Simulation summary

G0W0 from r²SCAN gives Sr4Sm4Ga3AlO16 (P-1) (start: r²SCAN, carriers: both) (remark: without spin-orbit coupling) a one-shot GW effective mass of holes in the heaviest direction of 17.08 mₑ, an assured DOS mass m_d* for holes from G₀W₀ of 3.21 mₑ, a hole Fermi-surface complexity factor from one-shot GW of 3.1 and an assured hole complexity factor (G0W0) of 2.9.